Crystal & Case & Method & Remark & Result \\
\hline
inward carbon diffusion at Al$_3$Ti(110) (Al-terminated) & C coverage 1.4 × 10¹⁴ cm⁻², on-surface → subsurface (to 2.15 Å depth), lowest-energy site for each & r2SCAN+rVV10 + harmonic transition-state theory on rescaled rev-vdW-DF2 geometries and vibrations & not checked against measurements & common logarithm of the first-order rate constant (s⁻¹) at 200 °C 7.1; common logarithm of the first-order rate constant (s⁻¹) at 300 °C 8.1; common logarithm of the first-order rate constant (s⁻¹) at 400 °C 8.8 \\
outward hopping of H at the Sc termination of ScSi(010) & axes c < a < b, the most weakly bound atom of an adsorbed layer of 10.3 H atoms/nm² (6 per cell), with the others left on the surface, from its most stable site 2.15 to 4.3 Å deep to that up to 2.15 Å deep, no tunneling & rev-vdW-DF2 + harmonic transition-state theory & not checked against measurements & common logarithm of the first-order rate constant (s⁻¹) at 200 °C 3.8; common logarithm of the first-order rate constant (s⁻¹) at 300 °C 5.4; common logarithm of the first-order rate constant (s⁻¹) at 400 °C 6.5 \\
inward phosphorus diffusion at IrSi(011) (Si-terminated) & axis setting b < a < c, 1.3 P atoms nm⁻², from the most stable adsorption site to that in the 0–2.15 Å depth window & rev-vdW-DF2 + harmonic transition-state theory & not checked against measurements; a lower route may have been missed; the saddle leads to a state with a displaced host atom & common logarithm of the first-order rate constant (s⁻¹) at 200 °C -13.8; common logarithm of the first-order rate constant (s⁻¹) at 300 °C -9.2; common logarithm of the first-order rate constant (s⁻¹) at 400 °C -6.0 \\
borophosphosilicate glass with three B and two P to 14 Si (modelled as Si28B6P4O75) & reaction Si-O + HCl → Si-Cl + H-O of one molecule with one Si-O bond, at one 1.61 Å bond picked as typical, with the attacked Si bonded to 4 O, and the leaving O to 2 Si at an angle of 147° to the bond & transition-state theory on r2SCAN+rVV10 & not checked against measurements; the glass is a bond-switching model; may be several orders of magnitude too high; the highest of 2 saddles; rough, as the saddle's unstable mode wasn't resolved; no tunnelling or back reaction & base-10 logarithm of the unimolecular rate constant in s⁻¹ for reaction of the pre-reactive complex at 25 °C -21.8; common logarithm of the rate per bond in s⁻¹ at sorption equilibrium with 1 bar of gas at 25 °C -22.6 \\
amorphous InGaZnO4 & reaction Ga-O + NH3 → Ga-NH2 + H-O of one molecule with one Ga-O bond, at one 1.84 Å bond picked as typical, with the attacked Ga bonded to 4 O, and the leaving O to 2 Ga and 1 Zn at angles of 115° and 122° to the bond & transition-state theory on r2SCAN+rVV10 & not checked against measurements; a learned potential made the glass; other bonds change too; the search is unsure in glasses with a metal; includes the molecule's move from another atom, where it may react more easily; the attacked bond doesn't fully break; no tunnelling or back reaction & base-10 logarithm of the unimolecular rate constant in s⁻¹ for reaction of the pre-reactive complex at 400 °C 6.8; base-10 logarithm of the unimolecular rate constant in s⁻¹ for reaction of the pre-reactive complex at 900 °C 9.6 \\
near-surface S out-diffusion in Ti(0001) & 1.9 S/nm², subsurface (≤ 2.15 Å deep) → surface, most stable site of each & BEEF-vdW + harmonic transition-state theory on rescaled rev-vdW-DF2 geometries and vibrations & not checked against measurements; magnetic, but relaxed without spin; a whole plane shifted sideways, so it may depend on the slab's size; rough, as the saddle is mainly a motion of other atoms & common logarithm of the first-order rate constant (s⁻¹) at 200 °C 11.1; common logarithm of the first-order rate constant (s⁻¹) at 300 °C 11.5; common logarithm of the first-order rate constant (s⁻¹) at 400 °C 11.7 \\
near-surface F out-diffusion in Mo(100) & 1.3 F atoms/nm², from the lowest-energy site at a depth of 2.15–4.3 Å to the lowest-energy site within 2.15 Å below the surface & BEEF-vdW + harmonic transition-state theory on rescaled rev-vdW-DF2 geometries and vibrations & not checked against measurements & common logarithm of the first-order rate constant (s⁻¹) at 200 °C 10.0; common logarithm of the first-order rate constant (s⁻¹) at 300 °C 10.5; common logarithm of the first-order rate constant (s⁻¹) at 400 °C 10.9 \\
Zn$_2$SiO$_4$ in the amorphous state & reaction Si-O + H2 → Si-H + H-O of one molecule with one Si-O bond, for cleavage of one typical 1.68 Å bond between the Si under attack (bound to 4 O) and the departing O (bound to 1 Si and 3 Zn, at 87°, 108° and 108° to that bond) & transition-state theory on r2SCAN+rVV10 & not checked against measurements; a learned potential made the glass; other bonds change too; the search is unsure in glasses with a metal; reducing the cations instead may be far more favourable; the highest of 2 saddles; no tunnelling or back reaction & base-10 logarithm of the unimolecular rate constant in s⁻¹ for reaction of the pre-reactive complex at 400 °C -5.6; common logarithm of the rate per bond in s⁻¹ at sorption equilibrium with 1 bar of gas at 400 °C -12.5; base-10 logarithm of the unimolecular rate constant in s⁻¹ for reaction of the pre-reactive complex at 900 °C 2.0; common logarithm of the rate per bond in s⁻¹ at sorption equilibrium with 1 bar of gas at 900 °C -4.5 \\
inward diffusion of S at the Al-terminated Al3Ta(110) surface & 1.4 S atoms/nm², from its most stable site on the surface to that 2.15 to 5 Å deep & RPBE + harmonic transition-state theory on rescaled rev-vdW-DF2 geometries and vibrations & not checked against measurements; the saddle leads to a state with a displaced host atom & common logarithm of the first-order rate constant (s⁻¹) at 200 °C -53.1; common logarithm of the first-order rate constant (s⁻¹) at 300 °C -41.6; common logarithm of the first-order rate constant (s⁻¹) at 400 °C -33.6 \\
ZrSiO$_4$ in the amorphous state & reaction Zr-O + NH3 → Zr-NH2 + H-O of one molecule with one Zr-O bond, single representative site, r(Zr–O) = 2.19 Å, 7 O on the attacked Zr, 1 Si + 2 Zr on the leaving O, angles to the bond 102°/105° & transition-state theory on r2SCAN+rVV10 & not checked against measurements; a learned potential made the glass; other bonds change too; the search is unsure in glasses with a metal; includes the molecule's move from another atom, where it may react more easily; leaves out any barrier to the bond's final parting; no tunnelling or back reaction & base-10 logarithm of the unimolecular rate constant in s⁻¹ for reaction of the pre-reactive complex at 400 °C 2.1; base-10 logarithm of the unimolecular rate constant in s⁻¹ for reaction of the pre-reactive complex at 900 °C 6.8 \\
outward diffusion of B at the Mo/Si-terminated tetragonal MoSi$_2$(110) surface & 1.9 B atoms/nm², from the lowest-energy site at a depth of 2.15–4.3 Å to the lowest-energy site within 2.15 Å below the surface & rev-vdW-DF2 + harmonic transition-state theory & not checked against measurements; a lower minimum on the inner side makes the barrier from there higher; the saddle leads to a state with a displaced host atom & common logarithm of the first-order rate constant (s⁻¹) at 200 °C 1.7; common logarithm of the first-order rate constant (s⁻¹) at 300 °C 3.7; common logarithm of the first-order rate constant (s⁻¹) at 400 °C 5.1 \\
N migration toward the interior of rhodium at its stepped (211) surface & N_ads → N_sub for the weakest-bound of 7 adatoms per cell (9.9 atoms nm⁻²), minimum-energy sites, subsurface site taken within the first 2.15 Å, coadsorbates staying on the surface & BEEF-vdW + harmonic transition-state theory on rescaled rev-vdW-DF2 geometries and vibrations & not checked against measurements; metastable, as a structure with two adatoms bonded lies lower; a whole plane shifted sideways, so it may depend on the slab's size & common logarithm of the first-order rate constant (s⁻¹) at 200 °C 4.4; common logarithm of the first-order rate constant (s⁻¹) at 300 °C 5.9; common logarithm of the first-order rate constant (s⁻¹) at 400 °C 7.0 \\
inward oxygen diffusion at ZrSi$_2$(021) (Si-terminated) & cell axes ordered c < a < b, 1.6 O/nm², inward from its most stable site on the surface to its most stable site up to 2.58 Å deep & rev-vdW-DF2 + harmonic transition-state theory & not checked against measurements; a lower route may have been missed & common logarithm of the first-order rate constant (s⁻¹) at 200 °C -16.1; common logarithm of the first-order rate constant (s⁻¹) at 300 °C -11.0; common logarithm of the first-order rate constant (s⁻¹) at 400 °C -7.4 \\
O out-diffusion at the N-terminated ε-TaN(10-11) surface & weakest-bound O_ads of 4 per cell (4.8 atoms nm⁻²), starting 2.15–4.3 Å below the surface and ending in the first 2.15 Å below it, both at minimum-energy sites, coadsorbates staying on the surface & BEEF-vdW + harmonic transition-state theory on rescaled rev-vdW-DF2 geometries and vibrations & not checked against measurements; the saddle leads to a state with a displaced host atom & common logarithm of the first-order rate constant (s⁻¹) at 200 °C -18.5; common logarithm of the first-order rate constant (s⁻¹) at 300 °C -13.0; common logarithm of the first-order rate constant (s⁻¹) at 400 °C -9.1 \\
SnO$_2$ in the amorphous state & reaction Sn-O + NH3 → Sn-NH2 + H-O of one molecule with one Sn-O bond, one typical site with d(Sn–O) = 2.12 Å, CN(attacked Sn) = 6 O, CN(leaving O) = 4 Sn, ∠Sn–O–Sn = 95°, 100° and 117° to this bond & transition-state theory on r2SCAN+rVV10 & not checked against measurements; a learned potential made the glass; other bonds change too; the search is unsure in glasses with a metal; includes the molecule's move from another atom, where it may react more easily; no tunnelling or back reaction & base-10 logarithm of the unimolecular rate constant in s⁻¹ for reaction of the pre-reactive complex at 400 °C 6.8; base-10 logarithm of the unimolecular rate constant in s⁻¹ for reaction of the pre-reactive complex at 900 °C 9.4 \\
P-doped amorphous SiO2 (PSG) with eight Si atoms for every P atom (simulation cell Si$_{32}$P$_4$O$_{74}$) & reaction P=O + HCl → P(Cl)-OH of one molecule with one P=O bond, for one 1.45 Å bond taken as typical, with the attacked P fourfold coordinated by O at 1.45, 1.57, 1.58 and 1.58 Å and the doubly bonded O 1-fold coordinated by P & transition-state theory on r2SCAN+rVV10 & not checked against measurements; the glass is a bond-switching model; may be several orders of magnitude too high; no tunnelling or back reaction & base-10 logarithm of the unimolecular rate constant in s⁻¹ for reaction of the pre-reactive complex at 25 °C -17.0; common logarithm of the rate per bond in s⁻¹ at sorption equilibrium with 1 bar of gas at 25 °C -21.2 \\
inward diffusion of B at the stepped Ru(10-15) surface & 1.0 B atoms/nm², from its most stable site on the surface to that up to 2.15 Å deep & RPBE + harmonic transition-state theory on rescaled rev-vdW-DF2 geometries and vibrations & not checked against measurements; the highest saddle may be that of a move along the surface; the saddle leads to a state with a displaced host atom & common logarithm of the first-order rate constant (s⁻¹) at 200 °C -4.4; common logarithm of the first-order rate constant (s⁻¹) at 300 °C -1.3; common logarithm of the first-order rate constant (s⁻¹) at 400 °C 0.8 \\
P penetration into W(110) & 1.8 P nm⁻², incorporation from the most stable surface site into the most stable subsurface site (2.15–4.3 Å deep) & BEEF-vdW + harmonic transition-state theory on rescaled rev-vdW-DF2 geometries and vibrations & not checked against measurements; the saddle leads to a state with a displaced host atom & common logarithm of the first-order rate constant (s⁻¹) at 200 °C -78.2; common logarithm of the first-order rate constant (s⁻¹) at 300 °C -62.4; common logarithm of the first-order rate constant (s⁻¹) at 400 °C -51.4 \\
hydrogen ingress at the Si/Ti-terminated (0001) face of Ti$_5$Si$_3$ & 5 H per cell (10.4 nm⁻²), the most weakly bound one diffusing from its most stable site in the first 2.15 Å to the most stable site 2.15–4.3 Å below the surface while the others stay on the surface, no tunneling & BEEF-vdW + harmonic transition-state theory on rescaled rev-vdW-DF2 geometries and vibrations & not checked against measurements & common logarithm of the first-order rate constant (s⁻¹) at 200 °C 8.9; common logarithm of the first-order rate constant (s⁻¹) at 300 °C 9.7; common logarithm of the first-order rate constant (s⁻¹) at 400 °C 10.1 \\
inward diffusion of N at the ferromagnetic Co(0001) surface & θ_N = 4.2 nm⁻² (2 atoms/cell), least-bound atom, IS: lowest subsurface minimum at depth ≤ 2.15 Å, FS: lowest minimum at depth 2.15–4.3 Å, rest of the adlayer still adsorbed & rev-vdW-DF2 + harmonic transition-state theory & not checked against measurements & common logarithm of the first-order rate constant (s⁻¹) at 200 °C -2.6; common logarithm of the first-order rate constant (s⁻¹) at 300 °C 0.1; common logarithm of the first-order rate constant (s⁻¹) at 400 °C 2.0 \\
non-crystalline silicon oxycarbide containing 9 atom % C but no H (simulation cell Si$_{42}$C$_{10}$O$_{64}$) & reaction Si-C + HCl → Si-Cl + H-C of one molecule with one Si-C bond, reactive Si–C bond of 1.88 Å, one chosen for a low product, attacked Si bound to 3 O and 1 C, leaving C bound to 4 Si, angles 108°, 110° and 128° to the bond & transition-state theory on r2SCAN+rVV10 & not checked against measurements; the glass is a bond-switching model; other bonds change too; may be several orders of magnitude too high; the highest of 2 saddles; no tunnelling or back reaction & base-10 logarithm of the unimolecular rate constant in s⁻¹ for reaction of the pre-reactive complex at 25 °C -42.6; common logarithm of the rate per bond in s⁻¹ at sorption equilibrium with 1 bar of gas at 25 °C -42.8 \\
outward diffusive transport of H at the mixed Co–Si termination of CoSi$_2$(110) & 8 H per cell (9.9 nm⁻²), the most weakly bound one diffusing out from its most stable site within 2.15 Å depth to the most stable surface site while the others stay on the surface, no tunneling & RPBE + harmonic transition-state theory on rescaled rev-vdW-DF2 geometries and vibrations & not checked against measurements; rough, as the saddle is mainly a motion of other atoms; the saddle leads to a state with another adatom moved & common logarithm of the first-order rate constant (s⁻¹) at 200 °C 12.3; common logarithm of the first-order rate constant (s⁻¹) at 300 °C 12.5; common logarithm of the first-order rate constant (s⁻¹) at 400 °C 12.6 \\
outward diffusion of F at the Co/Si-terminated CoSi(100) surface & the most weakly bound atom of an adsorbed layer of 5.1 F atoms/nm² (4 per cell), with the others left on the surface, from its most stable site up to 2.15 Å deep to that on the surface & RPBE + harmonic transition-state theory on rescaled rev-vdW-DF2 geometries and vibrations & not checked against measurements; the saddle leads to a state with another adatom moved & common logarithm of the first-order rate constant (s⁻¹) at 200 °C 12.4; common logarithm of the first-order rate constant (s⁻¹) at 300 °C 12.5; common logarithm of the first-order rate constant (s⁻¹) at 400 °C 12.6 \\
amorphous SiOCN with 11 at.% H (Si$_{40}$O$_{40}$N$_{18}$C$_{10}$H$_{14}$ model) & reaction Si-N + HBr → Si-Br + H-N of one molecule with one Si-N bond, one representative 1.73 Å bond, attacked Si coordinated by 3 O and 1 N, leaving N by 3 Si at 115° and 122° to that bond & transition-state theory on r2SCAN+rVV10 & not checked against measurements; the glass is a bond-switching model; may be several orders of magnitude too high; the highest of 2 saddles; no tunnelling or back reaction & base-10 logarithm of the unimolecular rate constant in s⁻¹ for reaction of the pre-reactive complex at 25 °C -27.3; common logarithm of the rate per bond in s⁻¹ at sorption equilibrium with 1 bar of gas at 25 °C -27.6 \\
outward diffusion of O at the Si/Ti-terminated C54-TiSi2(131) surface & axes a < b < c, the most weakly bound atom of an adsorbed layer of 5.4 O atoms/nm² (4 per cell), with the others left on the surface, from its most stable site up to 2.15 Å deep to that on the surface & RPBE + harmonic transition-state theory on rescaled rev-vdW-DF2 geometries and vibrations & not checked against measurements; metastable, as a structure with another adatom moved lies lower; a lower route may have been missed; the saddle leads to a state with another adatom moved & common logarithm of the first-order rate constant (s⁻¹) at 200 °C 12.4; common logarithm of the first-order rate constant (s⁻¹) at 300 °C 12.5; common logarithm of the first-order rate constant (s⁻¹) at 400 °C 12.6 \\
outward diffusive transport of O at the mixed Ni–Si termination of NiSi(010) & lattice parameters b < a < c, adsorbed O at 10.4 atoms/nm² (6 per cell), the weakest-bound one taken from its lowest-energy site up to 2.15 Å deep to its lowest-energy surface site, others left on the surface & r2SCAN+rVV10 + harmonic transition-state theory on rescaled rev-vdW-DF2 geometries and vibrations & not checked against measurements; a whole plane shifted sideways, so it may depend on the slab's size; metastable, as a structure with another adatom moved lies lower & common logarithm of the first-order rate constant (s⁻¹) at 200 °C 0.1; common logarithm of the first-order rate constant (s⁻¹) at 300 °C 2.3; common logarithm of the first-order rate constant (s⁻¹) at 400 °C 3.9 \\